Calculated properties

| Crystal | Case | Functional | Result |
|---|---|---|---|
| gaseous MoCpCl | name: chloro(cyclopentadienyl)molybdenum | ωB97X-D3(BJ) | zero-point energy E_ZP 2.312 eV |
| gaseous StBu⁻ | singlet, anion of: tert-butanethiyl radical | ωB97X-D3(BJ) | zero-point energy E_ZP 3.309 eV |
| gaseous ZrCl3(NEt2)⁺ | doublet, cation of: trichloro(diethylamido)zirconium | ωB97X-D3(BJ) | zero-point energy E_ZP 3.870 eV |
| gaseous ZrOF | name: fluorooxozirconium | ωB97X-D3(BJ) | zero-point energy E_ZP 0.116 eV |
| gaseous GeCl3(dmae) | name: trichloro(2-dimethylaminoethoxy)germane | ωB97X-D3(BJ) | zero-point energy E_ZP 4.153 eV |
| gaseous Ge(OH)(Me-amd)⁻ | doublet, rearranged, anion of: (N,N'-dimethylacetamidinato)(hydroxo)germanium | ωB97X-D3(BJ) | zero-point energy E_ZP 3.922 eV |
| gaseous SiClBr2I⁻ | doublet, anion of: dibromochloroiodosilane | ωB97X-D3(BJ) | zero-point energy E_ZP 0.116 eV; lowest vibrational frequency in the harmonic approximation 52 cm-1; highest harmonic vibrational frequency 490 cm-1 |
| gaseous ZrF4(SMe2)⁺ | doublet, in loosely held pieces, cation of: (dimethyl sulfide)tetrafluorozirconium | ωB97X-D3(BJ) | zero-point energy E_ZP 2.287 eV |
| gaseous SeH(iPr)⁺ | doublet, cation of: hydrido(isopropyl)selenium | ωB97X-D3(BJ) | zero-point energy E_ZP 2.772 eV |
| gaseous SH(NEtMe)⁻ | doublet, in loosely held pieces, anion of: (ethylmethylamido)hydridosulfur | ωB97X-D3(BJ) | zero-point energy E_ZP 3.092 eV |
| gaseous AlCpH2 | name: (cyclopentadienyl)dihydridoaluminium | ωB97X-D3(BJ) | zero-point energy E_ZP 2.670 eV |
| gaseous Pt(C2H4)(CO)2 | name: dicarbonyl(ethylene)platinum | ωB97X-D3(BJ) | zero-point energy E_ZP 1.918 eV |